DFT results

ordered Sb₂Se₁.₅Te₁.₅ (space group P-1, No. 2), Bi-on-Se substitution (6-fold site), site fraction 1/9
functional: PBE+D3(BJ)
a-axis length: 4.182 Å
b-axis length: 7.190 Å
lattice parameter c: 9.987 Å
average of the 6 shortest interatomic distances from the doping site: 3.084 Å
volumetric strain based on volume per atom: 0.613 %

In₂GaPAs₂ (space group P3m1, No. 156), (11-20) surface plane, film thickness 8.3 Å
functional: DFT (LDA)
ionization potential: 5.13 eV

AuIn₄ (space group Ccce, No. 68)
functional: DFT-PBE
near-Fermi-level density of states (DOS, window half-width ≈ 0.2 eV): 0.398 states/eV per atom

GaAlO₃ (space group R3c, No. 161), Pb-on-Al substitution, site fraction 1/8
functional: DFT-PBEsol
total magnetization of the cell: 0.926 μ_B
largest local spin magnetic moment μ_spin: 0.250 μ_B